compound  symmetry  method  result
trigonal SnCdSb₂  P3m1, trigonal  r²SCAN+rVV10  net magnetization 0.00 Bohr magnetons per atom
Mg4VO5  I4/m  r²SCAN+U  E_f -2.85 eV/atom